Computed values

We ran BLYP on the (100) surface plane of Pd₂GeSi (P2₁, no. 4) (film 9.8 angstroms in thickness) (remark: doubtful: it includes the strain energy of another functional's geometry) and found that its surface energy is 0.12 J m⁻².
We ran DFT-r2SCAN on a neutral Sr-on-Rh antisite (site 3 of 3) in strontium yttrium rhodium antimonide (Sr₂YRh₄Sb₃) (P4̄m2, no. 115) (30-atom supercell) and found that its mean outward relaxation of the nearest neighbours around the defect is 0.267 Å and its maximum displacement of a host atom from its unrelaxed position is 1.090 Å.
When a P-on-O substitution (site 2 of 4) in copper vanadium oxide (Cu₃V₂O₈) (P2₁/c, no. 14) (1 in every 16 substituted) is calculated with DFT-HSE06 (remark: not the ground state; doubtful), the theoretical widest DOS gap near the Fermi level EF is 0.498 eV. In experiments on undoped Cu3V2O8 (phase not stated), the band gap is 2.28 eV (hydrothermal sample, PVP-assisted).
When a Ge-on-As substitution (site 1 of 4) in In₇GaAs₄Sb₄ (Pm, no. 6) (1 in every 8 substituted) is calculated with PET-OMat-S+D3(BJ) (machine-learned potential), the energy of substitution is 0.64 eV.
We ran DFT-r2SCAN on Ru3IrS8 (R-3) and found that its average volume per atom is 15.0 A^3/atom.
We ran DFT-PBEsol on the (010) surface plane of yttrium scandium germanide (YScGe₂) (Pmc2₁, no. 26) (film 11.1 angstroms in thickness) and found that its work function is 3.50 eV.
We ran DFT-r2SCAN on a P-on-Ge substitution (site 3 of 6) in SnSiGe₂ (Pmm2, no. 25) (1 in every 16 substituted) and found that its lattice parameter a is 4.154 Å, its b is 8.237 Å, its cell parameter along the c axis is 11.61 Å, its average bond length at the dopant site (4 nearest neighbors) is 2.540 Å and its per-atom volume change ΔV/V0 is -0.141 %.
When the (100) surface plane of yttrium manganese silicide (YMn₄Si₂) (Cmmm, no. 65) (film 9.6 angstroms in thickness) is calculated with DFT-HSE06, the density of states N(E) averaged over approximately EF ± 0.2 eV is 0.526 states/eV per atom.